(110) In2SnS surface in I-42d, #122, 4.4 Å film; PBEsol; E_vac − E_CBM 3.71 eV
(110) In2TeS surface in Pmn21, #31, 9.4 Å film; HSE06; E_vac − E_CBM 3.91 eV
B4CO4, slab model of the (110) surface, about 12 Å thick (on the ordered crystal's own axes), with Se for the outermost O; HISS; E_vac − E_CBM 3.29 eV
(010) Ga3Al2NP4 surface in Cm, #8, 7.5 Å film; HISS; E_vac − E_CBM 3.77 eV